Simulation summary

Compound	Case	Functional	Vacuum work function [eV]
IrAuSn4	(101) film, about 11 Å thick ({111} on the underlying cubic axes), with In for the outermost Sn	HSE06 hybrid DFT	4.20
Cu2Y3Zn4	slab cut parallel to the (001) plane, about 8 Å thick (on the ordered crystal's own axes), with Sc for the outermost Y	HSE12s	3.57